When Li2BeSbH (R3m) is calculated with hybrid DFT (HSE06), the calculated band gap is 2.1 eV.

When Ag2PbZnS4 (#82) is calculated with hybrid DFT (HSE06), the calculated band gap is 0.7 eV.

Experimentally, Ga2Te3 (F-43m) has a band gap of 1.1 eV (298 K). We ran hybrid DFT (HSE06) on Ga2Te3 (Imm2) and found that its calculated band gap is 0.9 eV.

When Pb2GeSe3 (#164) is calculated with r2SCAN+rVV10, the calculated band gap is 0.3 eV.

When In3BS3 (P21/m) is calculated with hybrid DFT (HSE06), the calculated band gap is 1.3 eV.

When LiAlSi2O6 (#15) is calculated with hybrid DFT (HSE06), the calculated band gap is 7.5 eV.

When NiInO3 (#146) is calculated with r2SCAN+U, the calculated band gap is 0.5 eV.

We ran DD-r2SCANH with spin-orbit coupling on Tl2(BH4)Cl (#160) and found that its calculated band gap is 4.5 eV.

When Cd2Cl3 (#12) is calculated with hybrid DFT (HSE06), the calculated band gap is 3.1 eV.

We ran hybrid DFT (HSE06) on In3P2SBr (#31) and found that its calculated band gap is 1.8 eV.

We ran hybrid DFT (HSE06) on Li2Al2Te3Se (#5) and found that its calculated band gap is 3.1 eV.

When Li2BiSbS4 (#8) is calculated with hybrid DFT (HSE06), the calculated band gap is 0.3 eV.

When Ba2AuPF2 (#194) is calculated with hybrid DFT (HSE06), the calculated band gap is 0.5 eV.

Measurements on Pb2VO2(SeO3)2Cl (monoclinic) find a band gap of 2.41 eV. When Pb2VO2(SeO3)2Cl (P21) is calculated with G0W0 with spin-orbit coupling, the calculated band gap is 3.3 eV.

Experimentally, ZnS (F-43m) has a band gap of 3.67 eV (sphalerite). We ran DD-RSH-CAM with spin-orbit coupling on cubic ZnS and found that its calculated band gap is 4.0 eV.

We ran HSE06 with spin-orbit coupling on KBe4As3 (#123) and found that its calculated band gap is 0.9 eV.